DFT results

When a neutral copper vacancy in PdCu4Sb (F-43m) (24-atom simulation cell) is calculated with HISS, the DOS within ~0.4 eV of EF is 0.324 states/eV per atom.
We ran LDA on a neutral selenium vacancy (site 1 of 5) in Ga8TeSe5S2 (P3m1) (48-atom simulation cell) and found that its calculated gap between the highest occupied and lowest unoccupied levels is 0.195 eV.
When AgPd3Zn2Si4 (C2) is calculated with rev-vdW-DF2 (remark: doubtful: it includes the strain energy of another functional's geometry), the E_f is -0.17 eV/atom.
When MnCu4In (P63mc) is calculated with HSE06 (remark: doubtful: it includes the strain energy of another functional's geometry), the E_f is -0.08 eV/atom.
When a neutral silver vacancy (next to 9 Ag and 3 Cu) in Ag2Cu2Al3 (R3m) (28-atom simulation cell) is calculated with r2SCAN, the DOS within ~0.4 eV of EF is 0.278 states/eV per atom.
When orthorhombic perovskite CaZrO3 (0 0 1) (t_film = 11.1 Å) is calculated with HSE06, the γ_surf is 1.21 J m-2.
When PtFe (Pmma) is calculated with MS-PBEl, the DOS within ~0.4 eV of EF is 0.789 states/eV per atom, the spin polarization near the Fermi level is -49.42 % and the largest single-site spin moment (m_max) is 3.129 μB. In the lab, PtFe (chemically ordered) shows an ordered moment of 2.8 μB (for Fe, neutron diffraction).
We ran r2SCAN+rVV10 on Ni substituting for Pt (site 3 of 4) in Pt9AlSn2 (P4/mmm) (1 in 36) and found that its DOS within ~0.4 eV of EF is 0.408 states/eV per atom.